DFT results

SiO₂ on (001) silicon (model 2), Si atom (bonded to 2 O at 1.61 to 1.63 Å and 2 Si at 2.40 to 2.45 Å; 1.7 Å from the defect's centre; 1.3 Å into the Si from the interface) at a regular Si-Si bond with added S (charge 0; 1.6 Å into the Si from the interface) in a stack | HSE06 ΔSCF (remark: atoms' shifts narrowly missed their lab check; one small model of the interface; the passivant doesn't stay bonded at the defect; the named bond stays whole, and another breaks; the frozen core made Si's shifts 12% too large in test molecules) | Si 2p BE shift vs. the same atom without the defect: -0.02 eV